Computed values

At the AM05 level, the (11-20) surface of SrPtZn (space group P63/mmc) (4.3 Å film) (remark: doubtful) shows a density of states within about 0.2 eV of the Fermi energy of 0.349 states/eV per atom.
At the SevenNet-l3i5 (machine-learned potential) level, a neutral Cl vacancy (site 2 of 2) in Cl5Cs2FIr (space group No. 107) (36-site supercell, all Δμ = 0 relative to the elemental phases) shows a formation energy of 1.65 eV.
At the r²SCAN level, a CaCoO5Te(110) slab (space group No. 15) (thickness t = 10.1 Å) shows an electron affinity (EA) of 3.74 eV.
According to HSE, FePSe (space group No. 14) has an enthalpy of formation of -0.08 eV/atom.
At the vdW-DF3-opt2 level, a (100) thin film of LaP2PdRh (≈8-Å-thick layer, indices in the ordered crystal's lattice basis) shows a WF of 4.33 eV.
According to MACE-MPA-0 (machine-learned potential), Mn8CN (space group Fm-3m) has a G_Hill of 100.5 GPa, a VRH-averaged elastic modulus E of 245.0 GPa, a frequency of the highest optical mode at Γ in the computed cell of 666.5 1/cm, a ΔE_mix vs. Pm-3m Mn4N and Pm-3m Mn4C of -7.921 meV atom⁻¹, a Poisson's ratio from the Hill-averaged bulk and shear moduli of 0.218 and a longitudinal sound velocity vl (polycrystalline) of 6.194 km/s.
According to r²SCAN, an IrPtSn4(101) slab (space group No. 123) (thickness t = 7.4 Å) has a WF of 4.25 eV.
According to r²SCAN, Ga substituting for Si in PuRh2Si2 (space group I4/mmm) (1 in 10) (remark: not the ground state) has a density of states within about 0.4 eV of the Fermi energy of 0.797 states/eV per atom, a spin polarisation of the electronic states near the Fermi level of 50.09 %, a net μ_spin per cell of 26.84 Bohr magnetons and a largest single-site spin moment (m_max) of 5.086 Bohr magnetons.
At the GGA-PBEsol level, CsRbSe (space group P4/nmm) shows a G_Hill of 6.22 GPa, a VRH-averaged elastic modulus E of 16.35 GPa, an elastic stiffness coefficient c11 of 22.58 GPa, an elastic stiffness coefficient c12 of 11.98 GPa, an elastic stiffness coefficient c13 of 9.51 GPa and an elastic stiffness coefficient c33 of 24.97 GPa.
According to HSE, a Cu2MgZn4(0001) slab (space group No. 166) (thickness t = 6.2 Å) (remark: doubtful: it includes the strain energy of another functional's geometry) has a surface energy σ of 1.08 J m-2.
According to r²SCAN, a neutral La vacancy (next to 3 Bi and 3 Te) in Bi3La8SeTe4 (space group No. 166) (32-atom supercell) has a mean radial displacement of the defect's first coordination shell (positive outward) of -0.058 Å and a maximum host-atom displacement of 0.090 Å.
At the r²SCAN+rVV10 level, Ge replacing Al (site 2 of 2) in ordered In0.5Al0.5Sb (space group No. 160) (1 of 8 replaced) (remark: doubtful) shows a net μ_spin per cell of 0.333 Bohr magnetons and a largest single-site spin moment (m_max) of 0.051 Bohr magnetons.
According to MS-PBEl, a FePt4(10-11) slab (space group No. 166) (thickness t = 9.4 Å) has a net magnetic moment μ of 0.76 μ_B/atom.
According to r²SCAN, a sheet of Y2OBr2 has a lattice parameter along the a axis of 3.906 Å, a unit cell dimension b of 6.667 Å and a vertical height h between the lowest and highest atoms of 6.760 Å.
At the HSEsol level, beta-Zn2V2O7 (space group C2/m) shows a calculated largest spacing between adjacent energy levels near the Fermi level of 3.400 eV and a calculated HOMO-LUMO gap of 3.400 eV.
According to optB88-vdW, a neutral Mg vacancy (11-fold site) in Mg4In2N (space group I41/amd) (28-atom cell, from the pure elements) (remark: doubtful: it includes the strain energy of another functional's geometry) has a formation energy of 1.08 eV.